Calculated properties

Formula, Symmetry, System, Method, Remark, Result
Si dangling bond (backed by two Si and one O) with added O near the interface of HfO2/SiO2 on Si(001), -, "0.5 Å deep in Si, interface 4, bottom Si(001)/SiO₂ interface", TASK, one site in one model; shallow levels aren't counted; a lower structure may be missing; the passivant also bonds to other atoms; includes a wider rearrangement of the stack, stable defect charge state q from VBM to CBM of Si -1 e
amorphous In-Ga oxide (In:Ga = 1:2), -, "H atom (neighbours Ga at 1.56 Å (which has 4 O); nearest O at 2.56 and 2.59 Å) at an O vacancy holding one H (charge -1; as H on metal; the missing O was bonded to 1 In and 2 Ga; nearest metals Ga at 1.6 Å, In at 1.7 Å, Ga at 2.1 Å, Ga at 3.2 Å and Ga at 3.8 Å)", r2SCAN, "such values missed their lab check, which had only other elements; a learned potential made the glass; metals trap two of the electrons, and in HSE06 such forms are almost never as stable as charge +1", NQCC C_Q for ²H 0.076 MHz; η_Q 0.03
amorphous In-Ga-Zn oxide (In:Ga:Zn = 3:1:1), -, "Ga atom (bonded to 4 O at 1.82 to 1.89 Å) (the lower in coupling of 2 such), defect-free, quenched sample 8", LAK on r2SCAN geometries, such values missed their lab check; a learned potential made the glass, quadrupole interaction constant C_Q of the ⁷¹Ga nucleus -18.3 MHz
wurtzite GaN, P63mc, "Sc on Ga's site next to a vacancy of Ga, charge -2, spin 1/2, about C1 symmetry, nucleus: N with 4 Ga at 1.95 to 1.96 Å, 2.97 Å from the atom with the most spin, the lower in isotropic coupling's size of 2 such", DD-PBE0 on HSE06 geometries, -, ¹⁴N isotropic hyperfine coupling constant 4.43 MHz; dipolar hyperfine coupling T of ¹⁴N (A∥ = A_iso + 2T) 2.19 MHz; quadrupolar coupling constant C_Q for nitrogen-14 0.04 MHz; spin-up minus spin-down electron count in the atom's Voronoi cell 0.038 electrons
"Ta₂O₅ (amorphous, 4.7 surface OH per nm²)", -, "surface O atom (bonded to 2 Ta; 2.0 Å below the adsorbate-free surface's top heavy atom) beside the adsorbed product of the step O-Zr(C5H5)(NMe2)2* + H2O → O-Zr(C5H5)(NMe2)(OH)* + HNMe2 (earlier: ZrCp(NMe2)3 binds at O-H and loses NMe2 as HNMe2), surface concentration Γ = 0.79 nm⁻²", r2SCAN+rVV10, "one small patch, and a learned potential made the glass; the surface is metastable, as it has a lower form; the product may have lower forms", shortest O–Ta bond length 1.90 angstrom; maximum O–Ta bond length 1.94 angstrom
clean monoclinic HfO₂(001) surface, -, "C atom (in C6H16NSi; bonded to H, N and 2 C; one of 2 alike) of reacted SiH3(NiPr2) (split into C6H16NSi (on Hf and O) and H (on Hf)), surface concentration Γ = 0.95 nm⁻²", r2SCAN ΔSCF on r2SCAN+rVV10 geometries, "its lab check passed, but had no case like this; the surface is metastable, as it has a lower form; other products may be lower", "C 1s core-level binding energy (CLBE, from the surface's pre-adsorption vacuum level, aligned to one measured peak) 291.25 eV"
amorphous In-Ga-O with In:Ga = 2:1, -, "O atom (bonded to 1 In and 2 Ga at 1.84 to 2.13 Å), melt-quench model no. 6, without defects", LAK on r2SCAN geometries, such values missed their lab check; a learned potential made the glass, nuclear quadrupole coupling constant C_Q of ¹⁷O 5.44 MHz
O vacancy in amorphous In–Ga–Sn–O with a cation ratio In:Ga:Sn of 4:1:1, -, site mean, HISS + transition-state theory with r2SCAN prefactors, "a learned potential made the glass; not checked against measurements; leaves out hops that are too fast for the theory, which lowers the mean", "log10(rate/s⁻¹) at T = 100 °C, vacancy migration by the lowest-barrier single hop, charge +2 1.5; log10(rate/s⁻¹) at T = 250 °C, vacancy migration by the lowest-barrier single hop, charge +2 4.8; log10(rate/s⁻¹) at T = 400 °C, vacancy migration by the lowest-barrier single hop, charge +2 6.7"
gas-phase oxidative addition Pt(CH₃)₂(cod) + PH₃ → PtH(CH₃)₂(PH₂)(cod), -, "cod: 1,5-cyclooctadiene", PW6B95-D3(BJ)//ωB97X-D3(BJ), the same calculation in ωB97M-V missed its lab check on activation energies, ΔH‡(298 K) relative to separated reactants on the singlet surface 90.8 kJ mol⁻¹
TaN, P6̄2m, "V_N–Br complex, Br coordination: 5 Ta + 6 N, incl. E_f of the N vacancy, μ_Br from Br₂(g), μ_N from elemental N", RPBE on rescaled r2SCAN geometries, not checked against measurements, E_sol (no ZPE) 8.68 eV; zero-point-corrected dissolution energy (zero-point term from r²SCAN) 8.73 eV
"Si dangling bond backed by two Si and one Ge near the SiO₂/Si₀.₅Ge₀.₅(001) interface, with the Si₀.₅Ge₀.₅ strained to Si", -, "0.8 Å into the Si0.5Ge0.5 from interface 2, total charge +1, reaction: Si-H + H on an anion → bare Si + H2", HSE06, one path at one site in one model; the H2 is bound to the site; the reactants have a lower arrangement; this method missed its lab check, forward activation energy 0.25 eV; ΔE_rxn -0.02 eV
Ag, Fm3̄m, "H_i at the pure edge dislocation, b = (1/2)⟨110⟩,, b = 1/2⟨110⟩, line direction ⟨112⟩, slip plane (111), defect spacing of 9.9 Å along the line", PBEsol, the same calculation in r2SCAN missed its lab check, binding energy to the dislocation (positive = attractive) 0.09 eV
Ru(101̄1) with subsurface interstitial O, -, "O coverage 4.5 atoms/nm² (3 per cell), most weakly bound atom at its most stable site 2.15–4.3 Å below the surface, the rest staying adsorbed", RPBE on rescaled rev-vdW-DF2 geometries, the same calculation in rev-vdW-DF2 missed its lab check on pure metals, energy difference ΔE with respect to O at the surface adsorption site 3.90 eV
polar orthorhombic HfO₂ (space group 29) with cation-site Sr at 6.25% and compensating O vacancies on 3.12% of the O sublattice, -, "(111) film with ε_xx = ε_yy = +2% in the film plane, one Hf₃₀Sr₂O₆₂ SQS supercell, homogeneous reversal via space group Pbcm, O atoms traversing the cation planes", r2SCAN+rVV10, this method missed its lab check; the polar phase is strongly distorted; real films switch at far lower fields, "intrinsic coercive field for forward switching, from the steepest slope of the energy path 18.2 MV/cm; intrinsic E_c from the steepest slope of the path (backward) 18.3 MV/cm"
"Si(100)-(2×1), with one H on each dimer atom", -, "band of the Si-H stretch of SiH bonded to three Si (one mode per cell) at the reacting site before the step Si-H* + B2H6 → Si-B2H5* + H2, 1.2 nm² cell", PBEsol, -, average bond length for the stretching mode 1.506 angstrom
beta-SiC, -, "Pt substituting for Si (PtSi), ground-state structure at each charge state q", DD-r2SCAN, not checked against measurements, "relaxation volume in charge state +1 with the Fermi level at the valence band maximum 6.0 Å³; relaxation volume for q = +1, E_F at the CBM 5.7 Å³; min. slope of formation energy vs. (001) biaxial tensile strain across orientational variants of the defect, q = +1, E_F = VBM -154 meV/%; biaxial strain coefficient of the defect formation energy ((001) plane, tensile positive), highest value over all orientations, charge state +1, Fermi energy at the valence-band edge -45 meV/%; strain derivative of the defect formation energy for uniaxial stress along [110] (tensile strain positive), charge state +1, E_F at the VBM, minimum over defect orientations -82 meV/%; max ∂E_form/∂ε for [110] uniaxial stress, tension positive, maximum taken over orientations, charge state q = +1, ε_F = VBM -24 meV/%"
polar Pca2₁ Hf₀.₅Zr₀.₅O₂ with cation-site fractions of 6.25% Ba and 6.25% W, -, "σ = 0, Hf₁₄Zr₁₄Ba₂W₂O₆₄ SQS (one configuration), monodomain, direction 1 = longest axis, direction 3 = +P defined from the fluorite structure", r2SCAN+rVV10, not checked against measurements, elastic stiffness constant C11 237 GPa; elastic stiffness constant C22 319 GPa; elastic stiffness constant C33 328 GPa; elastic stiffness constant C23 111 GPa; elastic stiffness constant C13 72 GPa; elastic stiffness constant C12 90 GPa
cubic Sc₂O₃, Ia3̄, "complex of an O vacancy defect and F substituting for O (VO–FO), charge -3, atom: O with 4 Sc at 2.04 to 2.41 Å, 5.5 Å from the defect", r2SCAN, leaves out electrons in basins with no nucleus, ground-state q_Bader(O) -1.39 e; Δq_Bader(O) relative to the pristine bulk -0.01 e
CoSi2, Fm-3m, "Sc migration by the vacancy mechanism, starting from Sc on Co's site and a vacancy of Co, whose lowest pair has Sc moved to Si's site", r2SCAN, not checked against measurements; activation energies built on it missed their lab check, "barrier to long-range 3D migration 2.39 eV; highest saddle-point energy for solute jumps, relative to the most stable solute–vacancy pair 2.39 eV"
ordered GeSe₀.₂₅S₀.₇₅, P1̄, "Ba substituting for Ge (BaGe), ordered alloy, Wyckoff site 2i with 3 S neighbors at an average distance of 2.44 Å, chemical potentials of the pure elements", HSE06, not checked against measurements, E_form (E_F at midgap) -3.70 eV; ground-state defect charge for E_F − E_V = E_g/2 0.00 e; charge-state 0 formation energy (E_F at the VB maximum) -3.70 eV
AlTi₂N, P6₃/mmc, Cr substituting for Ti (CrTi), optB86b-vdW on r2SCAN geometries, not checked against measurements, "Cr impurity formation energy, referenced to bulk Cr and bulk Ti 1.84 eV"
bare GaAs (001) slab with a c(4×4)β surface reconstruction, -, "reaction Te(C2H5)2(g) → TeC2H5* + C2H5* (dissociative adsorption) at the two atoms of one dimer (bare As and bare As), central member of a block of dimers, supercell area 1.28 nm²", HSE06-D3(BJ)//r2SCAN+rVV10, not checked against measurements, adsorption energy before reaction (negative if bound) -0.91 eV; reaction energy from separated reactants to product -0.41 eV
amorphous In-Ga-O with In:Ga = 1:5, -, "O atom (bonded to 1 In and 2 Ga; 3.36 Å from the defect) at interstitial H (charge -1; as a hydroxyl; nearest metals Ga at 2.5 Å, Ga at 2.6 Å, Ga at 2.8 Å, Ga at 3.0 Å and Ga at 3.2 Å)", r2SCAN, "such values missed their lab check; a learned potential made the glass; metals trap two of the electrons, and in HSE06 such forms are almost never as stable as charge +1; includes a lasting rearrangement of the glass", nuclear quadrupole coupling constant C_Q of ¹⁷O 5.83 MHz; η_Q 0.36
"layered hexagonal (held flat) AlN with Mg on 25% of the cation sites and Zr on 25% of the cation sites, with the dopants confined to every second basal plane", -, Al₂₄Mg₁₂Zr₁₂N₄₈ cell at its equilibrium lattice parameters, r2SCAN+rVV10, -, ECN(Mg) 4.7; average bond length of Mg 2.057 angstrom; ECN(Al) 4.3; average bond length of Al 2.026 angstrom; ECN(Zr) 4.7; average bond length of Zr 2.075 angstrom